formula; symmetry; case; theory; remark; result
M-type LuTaO4; C2/c; -1.5% uniaxial strain along [001], other dimensions held; DFT (r2SCAN); -; "average nearest-neighbor distance 1.948 Å; min. Ta–1NN distance 1.859 Å; distance from Ta to its farthest first-shell neighbor 1.937 Å"
trigonal BaTiP2O8; P-3m1, No. 164; -; MACE-MPA-0 (machine-learned potential); without LO-TO splitting; highest phonon wavenumber at q = 0 (without LO–TO splitting) 1129 1/cm
W2Se3Te; P3m1; +3% biaxial strain in the (0001) plane; optB88-vdW; -; computed direct band gap 0.669 eV
In5AlN6; P-4m2; -; DFT (PBEsol); -; computed band gap 0.00 eV